hexagonal close-packed Al, point defect Pt<sub>Al</sub>, 1 in 36 by HSE06 (remark: doubtful) -> density of states within about 0.4 eV of the Fermi energy 0.326 states/eV per atom
Sc<sub>2</sub>Pd<sub>2</sub>Pb (P4/mbm), neutral point defect V<sub>Pb</sub>, 30-atom cell by r2SCAN -> density of states within about 0.4 eV of the Fermi energy 0.569 states/eV per atom
Au2Ag7InSn2 (P3m1), neutral N interstitial, 48-atom cell by r2SCAN -> density of states within about 0.4 eV of the Fermi energy 0.278 states/eV per atom
Hf<sub>4</sub>Ru<sub>7</sub>Ge<sub>6</sub> (Im-3m), point defect Nb<sub>Hf</sub>, 1 in 8 by HSE06 -> density of states within about 0.4 eV of the Fermi energy 0.347 states/eV per atom
Ca<sub>2</sub>CuO<sub>3</sub> (Immm), point defect Te<sub>Cu</sub>, 1 in 5 by LDA -> density of states within about 0.4 eV of the Fermi energy 0.162 states/eV per atom
Nb<sub>2</sub>TaV<sub>2</sub>Al (C2/m) by WC -> density of states within about 0.4 eV of the Fermi energy 1.036 states/eV per atom
Ca<sub>2</sub>Pd<sub>3</sub>AuGa<sub>4</sub> (P-4m2), neutral point defect Pd<sub>Ga</sub> (site 3 of 3), 30-atom cell by r2SCAN -> density of states within about 0.4 eV of the Fermi energy 0.444 states/eV per atom
MnFe<sub>9</sub>Co<sub>2</sub> (P4/mmm) by PBEsol -> density of states within about 0.4 eV of the Fermi energy 0.966 states/eV per atom, spin polarization near the Fermi level 18.97 %, largest atomic spin magnetic moment 2.542 μ_B
Ir<sub>3</sub>Si (I4/mcm), point defect Cd<sub>Ir</sub> (12-fold site), 16.7% Cd by PBEsol -> density of states within about 0.4 eV of the Fermi energy 0.472 states/eV per atom
Al<sub>2</sub>BNAs<sub>2</sub> (Cm) by PBEsol -> density of states within about 0.4 eV of the Fermi energy 0.081 states/eV per atom
Ca<sub>3</sub>Ni<sub>4</sub>Si<sub>4</sub> (I-43m) by r²SCAN+rVV10 -> density of states within about 0.4 eV of the Fermi energy 0.502 states/eV per atom
MgLa<sub>4</sub>N (P-1), point defect C<sub>N</sub>, 1 in 6 by HSE06 -> density of states within about 0.4 eV of the Fermi energy 0.829 states/eV per atom
Pt<sub>2</sub>S<sub>3</sub> (R-3m), neutral point defect V<sub>S</sub> (site 1 of 3), 30-atom cell by r²SCAN+D3(BJ) -> density of states within about 0.4 eV of the Fermi energy 0.302 states/eV per atom
La2Co2GeSi (P4mm), Ga substituting for Ge, 1 in 4 by PBEsol (remark: doubtful: the average over energy may be far from the value at the Fermi level itself, and can even change the other way) -> density of states within about 0.4 eV of the Fermi energy 0.735 states/eV per atom, spin polarization near the Fermi level 10.65 %
CePd2Al2 (Cmme), Ag substituting for Pd (4-fold site), 1 in 12 by PBEsol+D3(BJ) -> density of states within about 0.4 eV of the Fermi energy 2.055 states/eV per atom, spin polarization near the Fermi level 39.29 %, net spin magnetisation per cell 4.027 μ_B, largest atomic spin magnetic moment 0.564 μ_B
PdNi2Ge2 (P1), Au substituting for Pd (12-fold site), 1 in 6 by MS-PBEl -> density of states within about 0.4 eV of the Fermi energy 0.421 states/eV per atom
NiAs-type AlAs (P63/mmc), Mn substituting for Al, 1 in 18 by rMS-RPBEl (remark: doubtful) -> density of states within about 0.4 eV of the Fermi energy 0.193 states/eV per atom
HfSc<sub>3</sub>Ge<sub>4</sub>Sb<sub>4</sub> (I4mm) by TM (remark: doubtful) -> density of states within about 0.4 eV of the Fermi energy 0.526 states/eV per atom
CuAl4 (I4/mmm) by WC (remark: doubtful: the k-mesh, or the interpolation on it, may be too coarse) -> density of states within about 0.4 eV of the Fermi energy 0.315 states/eV per atom
IrAg<sub>8</sub> (I4/mmm), neutral point defect V<sub>Ag</sub> (next to 11 Ag and 1 Ir), 27-atom cell by BEEF-vdW -> density of states within about 0.4 eV of the Fermi energy 0.483 states/eV per atom
LaNi<sub>9</sub>In<sub>2</sub> (P4/mbm) by r2SCAN -> density of states within about 0.4 eV of the Fermi energy 0.926 states/eV per atom, spin polarization near the Fermi level -45.86 %, largest atomic spin magnetic moment 0.508 μ_B
Ti<sub>7</sub>MoC<sub>4</sub> (R3m) by r²SCAN-L -> density of states within about 0.4 eV of the Fermi energy 0.670 states/eV per atom
TiMoSi (P31m) by LDA -> density of states within about 0.4 eV of the Fermi energy 0.840 states/eV per atom
Ti2PdZn (F-43m), Sc substituting for Ti (next to 4 Pd and 4 Ti), 1 in 16 by PBEsol -> density of states within about 0.4 eV of the Fermi energy 0.880 states/eV per atom, spin polarization near the Fermi level 67.73 %, net spin magnetisation per cell 15.11 μ_B, largest atomic spin magnetic moment 1.102 μ_B
Pd<sub>3</sub>CuGa<sub>2</sub> (P4/mmm), point defect Pt<sub>Cu</sub>, 1 in 4 by r²SCAN+rVV10 -> density of states within about 0.4 eV of the Fermi energy 0.327 states/eV per atom
SrNiS<sub>2</sub>O (Cmcm) by r2SCAN -> density of states within about 0.4 eV of the Fermi energy 0.435 states/eV per atom
MoNbAs3 (C2/m) by HISS -> density of states within about 0.4 eV of the Fermi energy 0.330 states/eV per atom
IrNiCu<sub>2</sub>Al<sub>4</sub> (Cmm2) by HISS -> density of states within about 0.4 eV of the Fermi energy 0.213 states/eV per atom
Mg<sub>2</sub>VO<sub>4</sub> (Fd-3m), point defect Ag<sub>V</sub>, 1 in 4 by r2SCAN -> density of states within about 0.4 eV of the Fermi energy 0.172 states/eV per atom, largest atomic spin magnetic moment 0.799 μ_B
HfZrTaS6 (P3m1), Bi substituting for Ta, 1 in 4 by r²SCAN+rVV10 -> density of states within about 0.4 eV of the Fermi energy 0.194 states/eV per atom
PdBiSe (P2<sub>1</sub>3) by optB88-vdW -> density of states within about 0.4 eV of the Fermi energy 0.421 states/eV per atom
ZrVRh<sub>6</sub> (P4/mmm), neutral point defect Vac<sub>Zr</sub>, 32-atom cell by HISS -> density of states within about 0.4 eV of the Fermi energy 0.579 states/eV per atom